Compound  System  Theory  Remark  log10[k(100 °C)/s⁻¹], starting from the adsorbed state  log10[k(200 °C)/s⁻¹], starting from the adsorbed state  log10[k(300 °C)/s⁻¹], starting from the adsorbed state  log10[k(400 °C)/s⁻¹], starting from the adsorbed state
SiO2(101) surface (α-cristobalite) bearing 4.9 OH/nm² as single silanols  reaction O-Fe(iPr-amd)* + HCOOH → O-Fe(O2CH)* + HiPr-amd (co-reactant's ligand exchange; following O-H* + Fe(iPr-amd)2 → O-Fe(iPr-amd)* + HiPr-amd; the grafted Fe is bonded to one O and one OH of the surface; iPr-amd = N,N'-diisopropylacetamidinato), A = 1.63 nm² per surface cell  transition-state theory on r2SCAN+rVV10  this method missed its lab check on barriers; a lower path may exist; the products lie above the transition state  11.2  11.6  11.9  12.0